Computed values

α-AlF<sub>3</sub>(01-12) with a single AlF<sub>3</sub> ad-unit, reaction Al* + 3 F* + PMe3(g) → AlF3(PMe3)(g) at the added Al atom (originally bonded to 5 F), surface unit cell of 1.92 nm² / r2SCAN+rVV10 (remark: not checked against measurements) / overall reaction energy per atom removed: 1.83 eV
am-Al<sub>2</sub>O<sub>3</sub> with 7.2 F per nm² of surface, reaction Al* + 3 F* + TMEDA(g) → Al vacancy + AlF3(TMEDA)(g) (TMEDA = tetramethylethylenediamine) at a top Al atom (originally bonded to 2 O and 2 F), surface unit cell of 1.11 nm² / ωB97M-V//r2SCAN+rVV10 (remark: not checked against measurements; one patch of a glass that a learned potential made; the surface is metastable, as it has a lower form) / overall reaction energy per atom removed: 0.92 eV